crystal & case & functional & remark & nearest-neighbour distance from the molecule's C to surface Ru [Å] & shortest Ru–Ru distance between the molecule and the surface [Å] & h(Ru) of the precursor above the uppermost heavy atom of the unperturbed layer [Å] & total Bader charge of the adsorbed molecule [e] \\
\hline
clean Ru(0001) & tricarbonyl(2,3-dimethylbutadiene)ruthenium adsorbed on a full inhibitor layer of acetylacetone (enol) (bound by Hacac → C5H7O2* + ½ H2; 2.5 per nm²), less one molecule per cell,, lateral cell area: 1.57 nm² & r2SCAN+rVV10 & it binds more strongly between the inhibitors; the inhibitors move aside, over an unknown barrier & 1.93 & 2.65 & -0.4 & -0.85 \\